Computed values

When an O atom (bonded to 2 Ti at 1.73 to 2.19 Å and 1 Hf at 2.10 Å; 3.0 Å from the defect's centre; 2.1 Å into the monoclinic HfO2(010) from the electrode's outer plane) at Al on Hf's site (3.4 Å into the monoclinic HfO2(010) from the electrode's outer plane) in a stack of m-HfO2(010) with TiN(001) top and bottom electrodes and 7.5 additional O atoms per nm² is calculated with LAK ΔSCF on r²SCAN geometries (remark: atoms' shifts narrowly missed their lab check; one small model of the interface; the oxide's binding energies are probably too high), the O 1s BE (vs. EF, calibrated to one measured line) is 529.74 eV.

We ran r²SCAN+rVV10//rev-vdW-DF2 on the loss of one H atom from adsorbed CH2CC to the Co(0001) surface, leaving CHCC* and H* (remark: the same calculation in rev-vdW-DF2 missed its lab check) and found that its ETS − EIS, with the adsorbed reactant as initial state is 0.98 eV.